Calculations on Cu3Au3Ag2In6Sn2 (Fmm2) with SG4 (remark: doubtful: it includes the strain energy of another functional's geometry) yield a formation enthalpy of -0.1 eV/atom.
Calculations on LiCd2GaSeS3 (Cm) with PBEsol yield a formation enthalpy of -0.8 eV/atom.
Calculations on FeCuSb2Te2 (Pmc21) with r²SCAN (remark: not the ground state) yield a formation enthalpy of 0.0 eV/atom.
Calculations on eulytite (Bi4Si3O12) with r²SCAN yield a formation enthalpy of -2.2 eV/atom.
With rVV10, we obtain for Li2IrI2Br4 (C2/m) a formation enthalpy of -1.0 eV/atom.
Calculations on Ba2Au6Tl3In3 (Pm) with optB88-vdW yield a formation enthalpy of -0.4 eV/atom.
Calculations on NiAg3Cu2Al8 (Pm) with LDA (remark: doubtful: it includes the strain energy of another functional's geometry) yield a formation enthalpy of -0.1 eV/atom.
With LDA, we obtain for ordered Si0.75Ge0.25SSe (P1) (remark: doubtful: it includes the strain energy of another functional's geometry) a formation enthalpy of -0.5 eV/atom.
Calculations on PbCdSn2Se4 (C2/m) with LDA (remark: doubtful: it includes the strain energy of another functional's geometry) yield a formation enthalpy of -0.4 eV/atom.
With PBEsol, we obtain for ordered ZrSiTe0.5Se0.5 (P4mm) a formation enthalpy of -1.0 eV/atom.
Calculations on SrMg4 (I4/m) with r²SCAN+SOC (remark: doubtful: it includes the strain energy of another functional's geometry) yield a formation enthalpy of 0.0 eV/atom.
Calculations on Hf4GaAsN2 (P-6m2) with PBEsol yield a formation enthalpy of -1.3 eV/atom.
Calculations on Ti2Al (P-62m) with PET-OMat-S (machine-learned potential) yield a formation enthalpy of -0.2 eV/atom.
With r²SCAN+SOC, we obtain for PtAuAl2 (P21/c) (remark: doubtful: it includes the strain energy of another functional's geometry) a formation enthalpy of -0.7 eV/atom.
Calculations on Pt5Cu4 (I4/mmm) with MACE-MPA-0 (machine-learned potential) yield a formation enthalpy of -0.1 eV/atom.
Calculations on MgNiSn2 (Cmmm) with PBEsol yield a formation enthalpy of -0.2 eV/atom.